[r²SCAN] amorphous indium gallium zinc oxide with an atomic ratio of In:Ga:Zn = 1:3:6, Ga atom (bonded to 4 O; 2.82 Å from the defect) at interstitial H (charge +1; as a hydroxyl; nearest metals Zn at 2.4 Å, Zn at 2.4 Å, Zn at 2.5 Å, In at 2.8 Å and Ga at 2.8 Å) (remark: not checked against measurements; a learned potential made the glass; includes a lasting rearrangement of the glass; without the cell's charged background, about 0.2 eV higher per unit of positive charge; with the core hole its sign may differ): initial-state chemical shift of the Ga 1s binding energy from its mean in the defect-free film = -0.21 eV, change in the atom's initial-state Ga 1s binding energy on introducing the defect = 0.00 eV
[rev-vdW-DF2 on r²SCAN+rVV10 geometries] non-crystalline La2O3, reaction La-O + H2 → La-H + H-O of one molecule with one La-O bond, lowest identified by screening such bonds (remark: the same calculation in r2SCAN+rVV10 missed its lab check on reaction energies; a learned potential made the glass; the search is unsure in glasses with a metal; the attacked bond doesn't fully break): ΔE_rxn (vs. free molecule + empty glass, negative = favourable) = -0.68 eV
[r²SCAN] hydroxylated anatase TiO2(001), with 4.7 terminal OH per nm², recoil ejection of Ti(OH) from the surface, T = 0 K, supercell area 1.28 nm², outward normal recoil of the whole Ti(OH) species, with its Ti atom 2.25 Å deeper than the topmost atom and 4 Ti–O bonds to the surface: ⟨d(Ti-O)⟩ to the surface before the kick = 1.96 angstrom, intragroup Ti-O bond length before the kick = 1.76 angstrom, intragroup O-H bond length before the kick = 1.00 angstrom, total Bader charge of the group before recoil = 1.77 e, net Bader charge of the kicked titanium atom prior to recoil = 2.22 e, mean Bader charge on the bonded O neighbors before the kick = -1.14 e
[optB86b-vdW on r²SCAN geometries] NbN (niobium nitride) (P-6m2), vacancy-mediated migration of silver, on the N sublattice, in a pair with one N vacancy (remark: not checked against measurements; an upper bound; activation energies built on it missed their lab check): migration barrier within the (001) plane = 2.89 eV, upper-bound activation energy for migration in three dimensions = 4.31 eV, highest saddle-point energy for solute jumps, relative to the most stable solute–vacancy pair = 1.20 eV
[LAK on r²SCAN geometries] amorphous Ga2O3 (a-Ga2O3), O atom (bonded to 3 Ga at 1.85 to 2.21 Å), pristine, quenched model 5 (remark: such values missed their lab check; a learned potential made the glass): ¹⁷O quadrupolar coupling constant C_Q = 6.42 MHz
[r²SCAN+rVV10//rev-vdW-DF2] the reaction HCOOH* → HCOO* + H* on Rh(111) precovered with 1.9 (EtCp) per nm², 1.57 nm² cell (remark: not checked against measurements; the slab's lower magnetic state isn't used): energy change of the surface reaction, each species adsorbed on its own = -0.88 eV
[HSE06+D3(BJ)] S on O's site near the interface of amorphous HfO2 on monolayer MoS2, 1.2 Å into the amorphous HfO2 from interface 1, at a site bonded to 3 Hf (remark: one site in one model; a metastable level; includes a wider rearrangement of the stack; this method missed its lab check; includes rebonding): vertical level for charge +1 → 0 above the VBM of monolayer MoS2 = 1.66 eV, reorganization energy in the final charge state, q = +1 → 0 = 0.99 eV, mass-weighted structural difference between the equilibrium geometries in charge states +1 and 0 = 6.9 amu^½ Å
[HSE06-D3(BJ)//r²SCAN+rVV10] fluorinated α-Al2O3(0001) with 15.3 F/nm², reaction Al(CF3COO)* + F* + CF3COOH(g) → Al(CF3COO)2* + HF(g) at a top Al atom (originally bonded to 3 O and 3 F), cell area 1.37 nm² (remark: not checked against measurements; a state may be metastable): reaction energy for uptake of the ligand = 0.98 eV
[r²SCAN] GaN (gallium nitride), (Be_i–B_Ga) defect complex, charge +2, Cs symmetry, atom: the defect's B, with 3 N and 1 Be as neighbours: largest eigenvalue of the on-site force-constant matrix (all other atoms held fixed) = 37.5 eV/Å², middle eigenvalue of the on-site force-constant matrix with all other atoms held fixed = 18.5 eV/Å², lowest eigenvalue of the single-atom Hessian (all other atoms frozen) = 15.1 eV/Å²
[r²SCAN+rVV10] freestanding ZrO2 membrane with (101) faces and 8 cation layers, derived from the polar oIII polymorph (Pca2_1), polar axis c, surface O→N exchange of 1 × (3 → 2) per face per 37 Å² cell, ±P faces named from the cut (remark: not checked against measurements; the film left that phase as it relaxed, and what it became depends on the search): vacuum level difference between the polar faces (positive minus negative) = 0.01 eV
[HSE] extra In atom at an interstitial site near the amorphous Al2O3/amorphous InGaZn4O7 interface, 0.7 Å inside a-InGaZn4O7 from interface 2, O coordination number 5 (q = +3) and 5 (q = +1) (remark: one site in one model; shallow levels aren't counted; includes a wider rearrangement of the stack; the defect moves or rebonds away from this site): Fermi-level-independent charge state in the band gap of amorphous InGaZn4O7 = 3 e
[rev-vdW-DF2] bare Mo(110), band of the antisymmetric C-H stretch of CH3 bonded to three Mo (one mode per cell) at the reacting site before the step Me* → CH2* + H* (earlier: Me is adsorbed alone), 1.1 nm² cell: average length of the stretching bonds = 1.131 angstrom